Computed values

At the r²SCAN level, arsenic-doped diamond (Fd-3m, 1.56% of C sites substituted, 2.8×10²¹ cm⁻³) (regularly spaced neutral dopants, constrained to the pristine r2SCAN cell) (remark: not checked against measurements) shows a difference in Fermi level depth in the conduction band (with SOC minus without, undoped host, rigid bands, equal electron count) of 0.000 eV.

At the B2GP-PLYP-D3(BJ)//ωB97X-D3(BJ) level, the gas-phase dissociative ionization e⁻ + PMe2(NEtMe) → PMe(NEtMe)⁺ + CH3 + 2 e⁻ (remark: not checked against measurements) shows a thermochemical reaction threshold ΔE(0 K) of 8.92 eV.

According to r2SCAN+rVV10, Nb_2 adsorbed on TMS-functionalized α-cristobalite SiO2(101) (2.4 O-TMS and 2.4 OH groups per nm²) (lowest-lying isomer found, unreacted with the support) (remark: this method missed its lab check; may include a change of the surface itself; an atom lies within the surface; rests on an intact structure that is metastable against reacting with the surface; the flat form isn't level) has a ΔE per atom relative to bulk metal of 4.23 eV and an average binding energy per atom of the supported cluster, free-atom reference (positive = bound) of 2.53 eV.

At the ωB97M-V with measured sublimation enthalpies and rev-vdW-DF2's formation energy of the solid level, the reaction 5 MoH2Cp2(g) + Si3H8(g) → Mo5Si3(s) + 10 CpH(g) + 4 H2(g) (remark: this method missed its lab check) shows a change in enthalpy on reaction, ΔH, at 298 K of -5.76 eV.